First-principles data

According to GFN1-xTB (tight binding), monoclinic carborundum (SiC) [C2/m, #12] has a bulk modulus of 196 GPa. When SiC (phase not stated) is measured, the bulk modulus is 234 GPa.
According to PBE+D3(BJ), rhombohedral intermetallic Au5Bi [R32, #155] (remark: doubtful) has a density of states within about 0.2 eV of the Fermi level of 0.248 states/eV per atom.
According to DFT-PBE, orthorhombic Ga2AlNAs2 [Imm2, #44] has a volume of 18.8 Å³/atom.
At the AM05 level, ScAlN2 [P3m1] shows a formation energy of -1.61 eV/atom.